Calculated properties

Compound & Space group & experiment & Method & Theoretical band-gap energy [eV] \\
\hline
Be2BPN4 & Pmn21 & - & DFT (r2SCAN) & 5.35 \\
Lu3Ta2O9(OH) & Pc & - & r²SCANh & 5.28 \\
monoclinic Ga$_2$S$_3$ & P2$_1$/c, No. 14 & Ga2S3 (Cc): band gap 3.2 eV & r²SCAN+D4 & 2.85 \\
LiTl2 & I4/mmm & - & DFT (r2SCAN) & 0.00 \\
rhombohedral AsBa$_2$Cl & R$\bar{3}$m, No. 166 & - & hybrid DFT (HSE06) & 1.73 \\
orthorhombic CuHfSe$_3$Tl & Cmcm, No. 63 & - & hybrid DFT (HSE06) & 1.25 \\
orthorhombic OV & Pmmn, No. 59 & - & r²SCAN+rVV10 & 1.55 \\
monoclinic LiMgMn$_2$S$_4$ & Pc, No. 7 & - & DFT (r2SCAN) & 0.00 \\
RbAg(CN)2 & I4/mcm & - & hybrid DFT (HSE06) & 2.93 \\
monoclinic Ba$_4$F$_5$N & P2/m, No. 10 & - & hybrid DFT (HSE06) & 2.61 \\
monoclinic BiHgIO$_2$ & P2$_1$/m, No. 11 & - & hybrid DFT (HSE06) & 2.63 \\
orthorhombic BaBiFO$_2$ & Cmcm, No. 63 & - & r²SCANh & 4.27 \\
orthorhombic BaO & Cmcm, No. 63 & BaO (Fm-3m): band gap 4.2 eV (single crystal) & hybrid DFT (HSE06) & 3.37 \\
hexagonal ITl & P6$_3$/mmc, No. 194 & ITl (Cmcm): band gap 2.79 eV & r²SCAN+rVV10 & 1.96 \\
gamma-PdCl2 & P21/c & - & HSE06+D3 & 2.12 \\
PbNiBr6 & P42/m & - & hybrid DFT (HSE06) & 1.14 \\
cubic F$_7$Li$_4$Rh & F$\bar{4}$3m, No. 216 & - & hybrid DFT (HSE06) & 4.30 \\
trigonal Mg$_2$P$_2$Zn & P3m1, No. 156 & - & DD-r²SCANH with spin-orbit coupling & 1.88 \\
rhombohedral LuO$_2$Tl & R$\bar{3}$m, No. 166 & - & hybrid DFT (HSE06) & 1.99 \\
Ba2ThZrO6 & Fm-3m & - & hybrid DFT (HSE06) & 5.21 \\
cubic BrCaI & F$\bar{4}$3m, No. 216 & - & hybrid DFT (HSE06) & 5.00 \\
Tl2AgAsS4 & Fddd & - & hybrid DFT (HSE06) & 2.15 \\
triclinic Ba$_2$CO$_6$Si & P1, No. 1 & - & DFT (r2SCAN) & 5.28 \\
orthorhombic O$_5$Sb$_2$Si & Cmc2$_1$, No. 36 & - & hybrid DFT (HSE06) & 4.28 \\
tetragonal Bi$_2$F$_2$SSe & P4/nmm, No. 129 & - & HSE06+D3 & 1.76 \\
monoclinic N$_2$NaO$_6$Rb & C2, No. 5 & - & hybrid DFT (HSE06) & 4.87 \\
cubic BaZn$_8$ & Fm$\bar{3}$m, No. 225 & - & DFT (r2SCAN) & 0.00 \\
Li2CaGe & P63mc & - & hybrid DFT (HSE06) & 0.54 \\
rhombohedral C$_2$MgO$_6$Tl$_2$ & R$\bar{3}$m, No. 166 & - & hybrid DFT (HSE06) & 4.71 \\
PdF3 & R-3 & - & hybrid DFT (HSE06) & 2.78 \\
rhombohedral BiI$_3$Li$_4$Se$_2$ & R$\bar{3}$m, No. 166 & - & hybrid DFT (HSE06) & 1.70 \\
rhombohedral Cl$_3$Mo & R$\bar{3}$, No. 148 & - & r²SCAN+rVV10 & 2.40 \\